First-principles data

Formula & Method & Remark & Theoretical band gap of the dielectric [eV] \\
\hline
a-DyYO3/4H-SiC interface & dielectric-dependent PBE0 & a learned potential made the glass; 4f levels left out & 5.49 \\
a-Y0.8Al0.2O1.5/GaN interface & dielectric-dependent PBE0 & a learned potential made the glass & 6.09 \\
a-Si0.9B0.1O1.95/GaN interface & dielectric-dependent PBE0 & a learned potential made the glass & 10.0 \\
amorphous Hf0.5Sc0.5O1.27N0.32 on 4H-SiC & dielectric-dependent PBE0 & a learned potential made the glass & 4.72 \\
a-BScO3/4H-SiC interface & dielectric-dependent PBE0 & a learned potential made the glass & 7.49 \\
a-Ta0.7Al0.3O2.2/4H-SiC interface & dielectric-dependent PBE0 & a learned potential made the glass & 6.09 \\
amorphous PrYO3 on GaN & dielectric-dependent PBE0 & a learned potential made the glass; 4f levels left out & 5.38 \\
a-Nd0.9Zr0.1O1.13N0.28/GaN interface & dielectric-dependent PBE0 & a learned potential made the glass; 4f levels left out & 3.56 \\
a-Al0.8B0.2O0.91N0.39/GaN interface & dielectric-dependent PBE0 & a learned potential made the glass & 6.11 \\
a-Al2Ti2O7/GaN interface & dielectric-dependent PBE0 & a learned potential made the glass & 5.57 \\
amorphous Nb0.8Sc0.2O2.3 on 4H-SiC & dielectric-dependent PBE0 & a learned potential made the glass & 5.28 \\